Computed values

Bi2Mg4Ni (I4/mcm) / r2SCAN / nearest-neighbour spacing d(Ni–Ni): 2.54 angstrom / minimum magnesium–nickel bond distance d_min: 2.65 angstrom / minimum magnesium–bismuth bond distance d_min: 3.08 angstrom